Simulation summary

According to PET-OMAD-S (machine-learned potential), Pd5Au2Zn2 (space group C2/m) has a volume per atom of 14.8 Å³ per atom.

According to DFT-PBEsol, Ag3SbO4 (space group P4122, #91) has a volume per atom of 13.8 Å³ per atom.

At the DFT-r2SCAN level, Mn6Co5Pt (space group Immm) shows a volume per atom of 12.1 Å³ per atom.

At the DFT-HSE06 level, TiNbAu8 (space group P4/m, #83) shows a volume per atom of 17.2 Å³ per atom.

According to r2SCAN+D3(BJ), PtSSe (space group P-3m1, #164) has a volume per atom of 19.8 Å³ per atom.

At the MACE-MPA-0 (machine-learned potential) level, SnSi2O6 (space group C222) shows a volume per atom of 16.5 Å³ per atom.

According to MACE-MPA-0 (machine-learned potential), Mn2Cr3AlSe8 (space group R-3m, #166) has a volume per atom of 21.8 Å³ per atom.

At the DFT-r2SCAN level, SrRhCoSi2 (space group I-4m2, #119) shows a volume per atom of 17.3 Å³ per atom.